Simulation summary

Bi3TaO7 (space group P-1), electrons / r2SCAN + SOC / thermopower at 600 K for a doping level of 1e+18 cm⁻³ -738 μV K⁻¹ / thermopower at 600 K for a doping level of 1e+19 cm⁻³ -539 μV K⁻¹ / thermopower at 600 K for a doping level of 1e+20 cm⁻³ -340 μV K⁻¹ / thermopower at 600 K for a doping level of 1e+21 cm⁻³ -137 μV K⁻¹
ThSe<sub>2</sub> (thorium diselenide) (space group #62), holes in the valence band / r2SCAN + SOC (remark: The undoped crystal's own electrons and holes change the coefficient by 10 μV/K or more up to 10¹⁸ per cm³ at 900 K, and the second set's often at heavier doping and lower temperature too. Those values hang on the gap, and on giving electrons and holes the same relaxation time. r2SCAN usually makes a gap too narrow. HSE06 gives these bands a gap of 1.03 eV) / thermopower at 600 K for a doping level of 1e+18 cm⁻³ 570 μV K⁻¹ / thermopower at 600 K for a doping level of 1e+19 cm⁻³ 377 μV K⁻¹ / thermopower at 600 K for a doping level of 1e+20 cm⁻³ 211 μV K⁻¹ / thermopower at 600 K for a doping level of 1e+21 cm⁻³ 87 μV K⁻¹
CaNbF7 (space group P21/m), electrons / HSE06 + SOC (remark: The electrons are so heavy that they may hop rather than move in bands, which the calculation assumes) / thermopower at 600 K for a doping level of 1e+18 cm⁻³ -854 μV K⁻¹ / thermopower at 600 K for a doping level of 1e+19 cm⁻³ -656 μV K⁻¹ / thermopower at 600 K for a doping level of 1e+20 cm⁻³ -458 μV K⁻¹ / thermopower at 600 K for a doping level of 1e+21 cm⁻³ -258 μV K⁻¹
HgCd2SeS2 (space group Cmc21), electrons / r2SCAN + SOC / thermopower at 600 K for a doping level of 1e+18 cm⁻³ -297 μV K⁻¹ / thermopower at 600 K for a doping level of 1e+19 cm⁻³ -129 μV K⁻¹ / thermopower at 600 K for a doping level of 1e+20 cm⁻³ -43 μV K⁻¹
Ag<sub>2</sub>BeGeS<sub>4</sub> (space group #82), holes in the valence band / HSE06 + SOC / thermopower at 600 K for a doping level of 1e+18 cm⁻³ 783 μV K⁻¹ / thermopower at 600 K for a doping level of 1e+19 cm⁻³ 585 μV K⁻¹ / thermopower at 600 K for a doping level of 1e+20 cm⁻³ 387 μV K⁻¹ / thermopower at 600 K for a doping level of 1e+21 cm⁻³ 194 μV K⁻¹
GeSiO4 (space group P3121), electrons / HSE06 + SOC / thermopower at 600 K for a doping level of 1e+18 cm⁻³ -489 μV K⁻¹ / thermopower at 600 K for a doping level of 1e+19 cm⁻³ -294 μV K⁻¹ / thermopower at 600 K for a doping level of 1e+20 cm⁻³ -122 μV K⁻¹
double perovskite NbO<sub>6</sub>ScSr<sub>2</sub> (space group #14), holes in the valence band / HSE06 + SOC / thermopower at 600 K for a doping level of 1e+18 cm⁻³ 850 μV K⁻¹ / thermopower at 600 K for a doping level of 1e+19 cm⁻³ 652 μV K⁻¹ / thermopower at 600 K for a doping level of 1e+20 cm⁻³ 454 μV K⁻¹ / thermopower at 600 K for a doping level of 1e+21 cm⁻³ 256 μV K⁻¹
BaO<sub>3</sub>Sr<sub>2</sub> (space group #164), holes in the valence band / HSE06 + SOC / thermopower at 600 K for a doping level of 1e+18 cm⁻³ 856 μV K⁻¹ / thermopower at 600 K for a doping level of 1e+19 cm⁻³ 658 μV K⁻¹ / thermopower at 600 K for a doping level of 1e+20 cm⁻³ 460 μV K⁻¹ / thermopower at 600 K for a doping level of 1e+21 cm⁻³ 269 μV K⁻¹